DFT results

crystal & symmetry & theory & remark & enthalpy of mixing ΔH_mix from the I4/mmm end members Na4MgTe2Cl2 and Na4MgTe2Br2 [meV/atom] \\
\hline
MgNa4Te2BrCl & I4mm & PET-MAD-S 1.6 (machine-learned potential) & doubtful: the cell and its end members may not have kept one structure & -1.361 \\